Computed values

According to r²SCAN, the (11-20) facet of InGaZnO4 (space group R3m, No. 160) (8.4 Å thick layer) has an electron affinity (EA) of 4.33 eV.

At the PBE+D3(BJ) level, a sheet of InGaSSe (space group R3m, No. 160) (layer count 2) (remark: doubtful) shows an electron affinity (EA) of 4.96 eV.

According to rev-vdW-DF2, a sheet of HfZrSn2S8 (space group Pm, No. 6) (layer count 2) has an electron affinity (EA) of 5.60 eV.

At the PBE0@PBE level, the (101) surface of PtS (space group P42/mmc) (18.3 Å film) shows an electron affinity (EA) of 4.64 eV.